1. InSb2S4Cl (C2/m): r²SCAN+rVV10 total magnetic moment per atom 0.00 μB per atom
2. Li3Pb2Lu3Te8 (R-3m): r²SCAN+rVV10 formation enthalpy -1.17 eV atom⁻¹
3. Mg2ZnO3 (Immm): r2SCAN shear modulus of elasticity 110 GPa, E 274 GPa
4. TbThSe2 (R-3m): PBEsol shear modulus of elasticity 36 GPa, E 97 GPa
5. 3R-lithium titanium disulfide: r2SCAN mass density 3.04 g/cm3, decomposition energy ΔEd (compound minus competing phases) 7 meV per atom, cohesive energy of the solid 4.67 eV atom⁻¹, density of states at the Fermi level 0.24 per eV per atom
6. RhGa6 (Ccce), (100) surface: PBEsol specific surface energy 0.78 J/m^2
7. CuScSe2 (P3m1): HSEsol total magnetic moment per atom 0.00 μB per atom
8. ZnGa4ON4 (R3m): HSE06 minimum vertical separation between the two lowest conduction bands near the CBM (HSE06, up to 5 eV) 1.73 eV